First-principles data

At the PBEsol level, an ordered alloy with Y on 1 of 16 Cu sites in Cu (Fm-3m) (neutral Cu15Y cell of symmetry Im-3m) shows a lattice constant a_avg expressed for the parent unit cell of 3.665 angstrom.